Within HISS, interstitial O in amorphous InGaZnO4 (cooled at 3 K/ps) (at a site where it rests at charge 0 as a peroxide ion, with O bonded to Ga at 1.89 Å, In at 2.19 Å, and O bonded to Zn at 1.96 Å, In at 2.25 Å, Ga at 2.33 Å) (remark: a learned potential made the glass; not checked against measurements, and a related check on crystals missed; a single hole may be bound too weakly; one site in one model) is found to have a (1-/0) charge transition level below the CBM of 1.26 eV, a (2-/1-) charge transition level below the CBM of 1.98 eV, a (1-/0) charge transition level above the VBM of 2.30 eV and a (2-/1-) charge transition level above the VBM of 1.58 eV.